DFT results

Ir(1,5-cyclooctadiene)* → Ir* + 1,5-cyclooctadiene* on the Ir(100) surface, cod: 1,5-cyclooctadiene / harmonic transition-state theory on r²SCAN+rVV10//rev-vdW-DF2 (remark: the same calculation in rev-vdW-DF2 missed its lab check on barriers; a much lower path may exist; no saddle was found on the path) / log₁₀ of the forward rate constant k_f (s⁻¹) at 200 °C -1.9 / log₁₀ of the forward rate constant k_f (s⁻¹) at 300 °C 0.8 / log₁₀ of the forward rate constant k_f (s⁻¹) at 400 °C 2.7 / base-10 logarithm of the per-site reverse rate constant in s⁻¹ at 300 °C and unit coverages 4.7
the reaction Ru(tmm)(CO)* → Ru(CO)* + tmm* on Al/Ru-terminated RuAl(110), tmm: trimethylenemethane / harmonic transition-state theory on optB88-vdW//rev-vdW-DF2 (remark: the same calculation in rev-vdW-DF2 missed its lab check on barriers; no saddle, and the path may rise further) / log₁₀ of the forward rate constant k_f (s⁻¹) at 200 °C 5.2 / log₁₀ of the forward rate constant k_f (s⁻¹) at 300 °C 6.6 / log₁₀ of the forward rate constant k_f (s⁻¹) at 400 °C 7.6 / base-10 logarithm of the per-site reverse rate constant in s⁻¹ at 300 °C and unit coverages 13.1
the reaction SiH3CH3* → SiH2CH3* + H* on Si-terminated tetragonal WSi2(112) precovered with 18.5 W per nm², 1.24 nm² cell / harmonic transition-state theory on RPBE//rev-vdW-DF2 (remark: an adsorbed state may be short-lived; it may split as it lands; the barrier may be far too high, as the path may not begin at the reactant's lowest pose; the layer is metastable; the barrier may be far too high, as the top wasn't joined to the reactant; no saddle, as the path falls straight to the products) / log₁₀ of the forward rate constant k_f (s⁻¹) at 200 °C 6.7 / log₁₀ of the forward rate constant k_f (s⁻¹) at 300 °C 7.7 / log₁₀ of the forward rate constant k_f (s⁻¹) at 400 °C 8.5
the reaction Si2H6* → SiH3SiH2* + H* on Ru/Si-terminated CsCl-type RuSi(110) precovered with 7.2 Cl per nm², 0.97 nm² cell / harmonic transition-state theory on optB88-vdW//rev-vdW-DF2 (remark: the same calculation in rev-vdW-DF2 missed its lab check on clean surfaces' barriers; the surface itself rearranges; the layer rearranges into a higher form than its reference, and a lower one may exist) / log₁₀ of the forward rate constant k_f (s⁻¹) at 200 °C 3.9 / log₁₀ of the forward rate constant k_f (s⁻¹) at 300 °C 5.5 / log₁₀ of the forward rate constant k_f (s⁻¹) at 400 °C 6.7